DFT results

Compound & Space group & Case & Method & Remark & Result \\
\hline
Ni$_3$Pd & P6$_3$/mmc & - & DFT-r2SCAN & - & theoretical band gap 0.00 eV \\
GeSb$_2$Se$_4$ & - & 2D sheet & rev-vdW-DF2 & doubtful & valence band maximum below the vacuum level 5.81 eV \\
Mg2Cd2CoCu3 & P4mm & 1 + 1 superlattice & PET-OMat-S (machine-learned potential) & - & compression modulus 81 GPa \\
Zn$_2$FeMnZr$_4$ & P4/mmm & SL with (m, n) = (1, 1) & DFT-r2SCAN & - & R(589 nm) 55.93 %; real refractive index (589 nm) 3.637; k at 589 nm 3.393; real refractive index (193 nm) 1.182; k at 193 nm 2.300 \\
full-Heusler TiFe$_2$Si & - & - & SCAN & doubtful: it includes the strain energy of another functional's geometry & heat of formation -0.62 eV per atom \\
AlNiCoTa & F-43m & SL with (m, n) = (1, 1) & v2-sregTM & - & electronic DOS in a window of about ±0.4 eV centered on the Fermi energy 0.884 states/eV per atom \\
NbMoWAl & P4/mmm & 2 + 2 superlattice & r²SCAN+SOC & - & V/N 16.0 Å³ per atom \\
SiGeSe$_2$S$_2$ & P1 & SL with (m, n) = (1, 1) & PET-MAD-S 1.6+D3(BJ) (machine-learned potential) & - & compression modulus 17 GPa \\